SrCa2 (P-3m1) by r2SCAN -> interband ε2 (3 eV) 1.9, interband ε2 (5 eV) 2.3
Cu$_2$TiHfSi$_4$ (P4mm, No. 99) by r2SCAN -> interband ε2 (0.5 eV) 51, interband ε2 (0.75 eV) 24, interband ε2 (1 eV) 26, interband ε2 (1.25 eV) 24, interband ε2 (1.5 eV) 28, interband ε2 (2 eV) 23
Zr$_6$HfSc$_2$ (C2/m, No. 12) by r2SCAN -> interband ε2 (3 eV) 14, interband ε2 (5 eV) 7.0
Al$_2$PdIr (P4/mmm, No. 123) by r2SCAN -> interband ε2 (3 eV) 9.7, interband ε2 (5 eV) 6.3
SnPd$_5$Se (P4/mmm, No. 123) by r2SCAN -> interband ε2 (3 eV) 8.8, interband ε2 (5 eV) 6.2
ZrHf$_2$Ca$_3$As$_6$ (C2/m, No. 12) by r2SCAN -> interband ε2 (3 eV) 6.4, interband ε2 (5 eV) 11
IrFe$_2$Cr (I4/mmm, No. 139) by r2SCAN -> interband ε2 (0.5 eV) 35, interband ε2 (0.75 eV) 23, interband ε2 (1 eV) 22, interband ε2 (1.25 eV) 27, interband ε2 (1.5 eV) 32, interband ε2 (2 eV) 29
Zn$_2$CuPtMg$_2$Sc$_2$ (P$\bar{4}$m2, No. 115) by r2SCAN -> interband ε2 (0.5 eV) 102, interband ε2 (0.75 eV) 54, interband ε2 (1 eV) 28, interband ε2 (1.25 eV) 18, interband ε2 (1.5 eV) 11, interband ε2 (2 eV) 6.9
MgCu4Sb (F-43m) by r2SCAN -> interband ε2 (3 eV) 14, interband ε2 (5 eV) 7.1
AlPt$_2$Pd$_5$ (Pbam, No. 55) by r2SCAN -> interband ε2 (0.5 eV) 126, interband ε2 (0.75 eV) 87, interband ε2 (1 eV) 59, interband ε2 (1.25 eV) 41, interband ε2 (1.5 eV) 30, interband ε2 (2 eV) 20
BiPt$_6$Pd$_5$ (Immm, No. 71) by r2SCAN -> interband ε2 (0.5 eV) 186, interband ε2 (0.75 eV) 86, interband ε2 (1 eV) 53, interband ε2 (1.25 eV) 42, interband ε2 (1.5 eV) 32, interband ε2 (2 eV) 22
ZnPt$_2$NiSc$_2$ (Ibam, No. 72) by r2SCAN -> interband ε2 (0.5 eV) 61, interband ε2 (0.75 eV) 70, interband ε2 (1 eV) 49, interband ε2 (1.25 eV) 31, interband ε2 (1.5 eV) 33, interband ε2 (2 eV) 23
Ta4Nb3Fe (P4/mmm) by r2SCAN -> interband ε2 (0.5 eV) 103, interband ε2 (0.75 eV) 50, interband ε2 (1 eV) 34, interband ε2 (1.25 eV) 29, interband ε2 (1.5 eV) 24, interband ε2 (2 eV) 18
Al$_3$Cu$_2$IrZrHf$_2$ (Amm2, No. 38) by r2SCAN -> interband ε2 (0.5 eV) 43, interband ε2 (0.75 eV) 28, interband ε2 (1 eV) 29, interband ε2 (1.25 eV) 29, interband ε2 (1.5 eV) 24, interband ε2 (2 eV) 21
Ga$_3$Zn$_4$CuLa$_2$ (P$\bar{4}$m2, No. 115) by r2SCAN -> interband ε2 (3 eV) 13, interband ε2 (5 eV) 8.4
WFe$_2$Si (P4/mmm, No. 123) by r2SCAN -> interband ε2 (3 eV) 16, interband ε2 (5 eV) 12
Zn$_2$Ag$_3$La$_2$ (Cmcm, No. 63) by r2SCAN -> interband ε2 (3 eV) 7.4, interband ε2 (5 eV) 5.9
Ga$_2$Au$_3$Cu$_3$ (R32, No. 155) by r2SCAN -> interband ε2 (0.5 eV) 45, interband ε2 (0.75 eV) 39, interband ε2 (1 eV) 25, interband ε2 (1.25 eV) 31, interband ε2 (1.5 eV) 40, interband ε2 (2 eV) 28
Zn$_5$Ni$_2$Ca (Immm, No. 71) by r2SCAN -> interband ε2 (3 eV) 11, interband ε2 (5 eV) 3.5
Ni$_2$LaSb$_2$ (P4/nmm, No. 129) by r2SCAN -> interband ε2 (0.5 eV) 55, interband ε2 (0.75 eV) 41, interband ε2 (1 eV) 23, interband ε2 (1.25 eV) 17, interband ε2 (1.5 eV) 19, interband ε2 (2 eV) 16
Sn$_{12}$Ni$_4$Ca (Im$\bar{3}$, No. 204) by r2SCAN -> interband ε2 (0.5 eV) 130, interband ε2 (0.75 eV) 75, interband ε2 (1 eV) 57, interband ε2 (1.25 eV) 43, interband ε2 (1.5 eV) 39, interband ε2 (2 eV) 30
BiIn$_7$ (I4/mmm, No. 139) by r2SCAN -> interband ε2 (3 eV) 6.5, interband ε2 (5 eV) 1.4
Ir$_3$RuLa$_2$Si$_4$ (P$\bar{4}$m2, No. 115) by r2SCAN -> interband ε2 (0.5 eV) 45, interband ε2 (0.75 eV) 34, interband ε2 (1 eV) 33, interband ε2 (1.25 eV) 23, interband ε2 (1.5 eV) 19, interband ε2 (2 eV) 16
NiCoHfMg (F$\bar{4}$3m, No. 216) by r2SCAN -> interband ε2 (0.5 eV) 41, interband ε2 (0.75 eV) 25, interband ε2 (1 eV) 23, interband ε2 (1.25 eV) 22, interband ε2 (1.5 eV) 21, interband ε2 (2 eV) 19
HfTiIrCu (F-43m) by r2SCAN -> interband ε2 (3 eV) 8.1, interband ε2 (5 eV) 16
Zn$_2$Au$_4$Ba$_3$ (C2/m, No. 12) by r2SCAN -> interband ε2 (3 eV) 4.9, interband ε2 (5 eV) 5.5
In$_4$AgRh$_3$ (R$\bar{3}$m, No. 166) by r2SCAN -> interband ε2 (0.5 eV) 90, interband ε2 (0.75 eV) 77, interband ε2 (1 eV) 33, interband ε2 (1.25 eV) 17, interband ε2 (1.5 eV) 12, interband ε2 (2 eV) 9.9
In$_3$HgBa (I4mm, No. 107) by r2SCAN -> interband ε2 (0.5 eV) 31, interband ε2 (0.75 eV) 17, interband ε2 (1 eV) 18, interband ε2 (1.25 eV) 24, interband ε2 (1.5 eV) 31, interband ε2 (2 eV) 20
SnInPd$_4$ (C2/m, No. 12) by r2SCAN -> interband ε2 (3 eV) 6.5, interband ε2 (5 eV) 6.5
Pt$_4$B (Ccce, No. 68) by r2SCAN -> interband ε2 (0.5 eV) 73, interband ε2 (0.75 eV) 44, interband ε2 (1 eV) 31, interband ε2 (1.25 eV) 24, interband ε2 (1.5 eV) 19, interband ε2 (2 eV) 16
Cu2Au7Al2 (C2/m) by r2SCAN -> interband ε2 (0.5 eV) 99, interband ε2 (0.75 eV) 58, interband ε2 (1 eV) 37, interband ε2 (1.25 eV) 24, interband ε2 (1.5 eV) 17, interband ε2 (2 eV) 8.7
Zn$_6$Au$_6$La (Immm, No. 71) by r2SCAN -> interband ε2 (3 eV) 8.4, interband ε2 (5 eV) 5.7